Calculated properties

| formula | case | method | remark | activation barrier from the adsorbed reactant [eV] |
|---|---|---|---|---|
| reaction Ti(CH3CH(CH3)O)3(NH3)* → Ti(CH3CH(CH3)OH)(CH3CH(CH3)O)2(NH2)* on N/Ti-terminated TiN(100) | - | r2SCAN+rVV10//rev-vdW-DF2 | the same calculation in rev-vdW-DF2 missed its lab check | 0.89 |
| Al(CH₃CH(CH₂)CH₃)(acac)* → Al(acac)* + CH₃CH(CH₂)CH₃* on the Al/Co-terminated CoAl(110) surface | acac: acetylacetonate | optB88-vdW//rev-vdW-DF2 | the same calculation in rev-vdW-DF2 missed its lab check; the program warned about an electronic state; an earlier saddle may be higher | 0.73 |